Calculated properties

Crystal; Space group; Functional; Remark; ΔE_f [eV/atom]
TaNbSe5; Amm2; GGA-PBE; doubtful: it includes the strain energy of another functional's geometry; -0.4